Calculated properties

## amorphous InGaZnO₄ quenched at 3 K/ps, O atom (bonded to 2 In and 1 Ga; 2.92 Å from the defect) at interstitial H (charge -1; as H on metal; nearest metals Ga at 1.6 Å, Zn at 2.0 Å, Ga at 2.7 Å, Ga at 2.8 Å and Zn at 3.0 Å)
r2SCAN results
remark: not checked against measurements; a learned potential made the glass; usually not the lowest form at this charge; without the cell's charged background, about 0.2 eV higher per unit of positive charge; with the core hole its sign may differ
initial-state O 1s binding-energy shift (relative to its element's mean in the defect-free film): -0.18 eV
initial-state O 1s binding-energy shift (relative to the same atom without the defect): -0.06 eV